ωB97M-V//ωB97X-D3(BJ) predicts that gaseous iPrCpH (name: 1-isopropylcyclopentadiene) has a vertical IP of 7.99 eV and an adiabatic ionization energy (AIE) of 7.76 eV.
ωB97M-V//ωB97X-D3(BJ) predicts that gaseous ZnCl2(CO) (name: carbonyldichlorozinc) (remark: not checked against measurements) has a vertical IP of 11.34 eV, an adiabatic ionization energy (AIE) of 10.65 eV, a vertical electron affinity (VEA) of 0.08 eV, an adiabatic electron affinity (EA_a) of 1.33 eV and a negative-ion vertical detachment energy of 2.32 eV.
CCSD(T)//ωB97X-D3(BJ) gives gaseous V(OMe) (name: methoxovanadium) (remark: not checked against measurements) a vertical IP of 6.69 eV, an adiabatic ionization energy (AIE) of 6.36 eV, a vertical electron affinity (VEA) of 0.79 eV, an adiabatic electron affinity (EA_a) of 0.83 eV and a negative-ion vertical detachment energy of 0.87 eV.
CCSD(T)//ωB97X-D3(BJ) gives gaseous CH2 (name: methylene) (remark: not checked against measurements) a vertical IP of 10.38 eV, a vertical electron affinity (VEA) of 0.16 eV and a negative-ion vertical detachment energy of 1.02 eV.
B2GP-PLYP-D3(BJ)//ωB97X-D3(BJ) gives gaseous MoCl2(CO)2 (name: dicarbonyldichloromolybdenum) (remark: not checked against measurements) a vertical IP of 8.65 eV, an adiabatic ionization energy (AIE) of 8.34 eV, a vertical electron affinity (VEA) of 2.57 eV, an adiabatic electron affinity (EA_a) of 3.04 eV and a negative-ion vertical detachment energy of 3.40 eV.
ωB97M-V//ωB97X-D3(BJ) gives gaseous PtH2 (name: platinum dihydride) (remark: not checked against measurements) a vertical IP of 9.07 eV, an adiabatic ionization energy (AIE) of 9.06 eV, a vertical electron affinity (VEA) of 0.42 eV, an adiabatic electron affinity (EA_a) of 0.89 eV and a negative-ion vertical detachment energy of 1.95 eV.
ωB97M-V//ωB97X-D3(BJ) gives gaseous SnHCl (name: chlorohydridotin) (remark: not checked against measurements) a vertical IP of 9.32 eV, an adiabatic ionization energy (rearranged cation) of 8.48 eV, a vertical electron affinity (VEA) of 1.25 eV, an adiabatic electron affinity (EA_a) of 1.40 eV and a negative-ion vertical detachment energy of 1.48 eV.
ωB97M-V//ωB97X-D3(BJ) predicts that gaseous Ir(EtCp)(C2H4) (name: (ethylcyclopentadienyl)(ethylene)iridium) (remark: not checked against measurements) has a vertical IP of 7.01 eV, an adiabatic ionization energy (AIE) of 6.66 eV, a vertical electron affinity (VEA) of 0.52 eV, an adiabatic electron affinity (EA_a) of 0.86 eV and a negative-ion vertical detachment energy of 1.12 eV.
B2GP-PLYP-D3(BJ)//ωB97X-D3(BJ) gives gaseous AsOBr3 (name: tribromooxoarsenic) (remark: not checked against measurements) a vertical IP of 10.94 eV, an adiabatic ionization energy (AIE) of 10.26 eV, a vertical electron affinity (VEA) of 1.97 eV, an adiabatic electron affinity (EA_a) of 3.14 eV and a negative-ion vertical detachment energy of 3.88 eV.
ωB97M-V//ωB97X-D3(BJ) predicts that gaseous RhCp(CO)(CNMe) (name: carbonyl(cyclopentadienyl)(methyl isocyanide)rhodium) (remark: not checked against measurements) has a vertical IP of 6.73 eV, an adiabatic ionization energy (AIE) of 6.43 eV, an adiabatic electron affinity (EA_a) of 0.06 eV and a negative-ion vertical detachment energy of 1.16 eV.
PBE0-D3(BJ)//ωB97X-D3(BJ) predicts that gaseous Si(OH)(OtBu)3 (name: tris(tert-butoxy)(hydroxy)silane) (remark: not checked against measurements) has a vertical IP of 9.18 eV and an adiabatic ionization energy (AIE) of 8.78 eV.
ωB97M-V//ωB97X-D3(BJ) gives gaseous MoO2Cl2(py) (name: dichlorodioxo(pyridine)molybdenum) (remark: not checked against measurements) a vertical IP of 10.41 eV, an adiabatic ionization energy (rearranged cation) of 9.16 eV, a vertical electron affinity (VEA) of 1.75 eV, an adiabatic electron affinity (EA_a) of 2.32 eV and a negative-ion vertical detachment energy of 2.71 eV.
r2SCAN-D4//ωB97X-D3(BJ) gives gaseous SnH3 (name: tin trihydride) (remark: not checked against measurements) a vertical IP of 8.51 eV, an adiabatic ionization energy (AIE) of 7.75 eV, a vertical electron affinity (VEA) of 1.24 eV, an adiabatic electron affinity (EA_a) of 1.84 eV and a negative-ion vertical detachment energy of 2.24 eV.
r2SCAN-D4//ωB97X-D3(BJ) gives gaseous Zn(OtBu)2 (name: bis(tert-butoxo)zinc) (remark: not checked against measurements) a vertical IP of 8.56 eV, an adiabatic ionization energy (AIE) of 8.49 eV, an adiabatic electron affinity (EA_a) of 0.53 eV and a negative-ion vertical detachment energy of 1.81 eV.
B2GP-PLYP-D3(BJ)//ωB97X-D3(BJ) predicts that gaseous Al(SiMe3)Cl (name: chloro(trimethylsilyl)aluminium) (remark: not checked against measurements) has a vertical IP of 6.93 eV, an adiabatic ionization energy (rearranged cation) of 5.92 eV, a vertical electron affinity (VEA) of 0.99 eV, an adiabatic electron affinity (EA_a) of 1.46 eV and a negative-ion vertical detachment energy of 1.80 eV.
PBE0-D3(BJ)//ωB97X-D3(BJ) predicts that gaseous Ir(allyl)(CO)2 (name: (allyl)dicarbonyliridium) (remark: not checked against measurements) has a vertical IP of 8.13 eV, an adiabatic ionization energy (AIE) of 8.04 eV, a vertical electron affinity (VEA) of 0.39 eV, an adiabatic electron affinity (EA_a) of 0.70 eV and a negative-ion vertical detachment energy of 0.94 eV.